cubic Fe3 N1 Rh1 (Pm-3m) was studied in GGA-PBEsol, where its volume equals 11 Å³ per atom.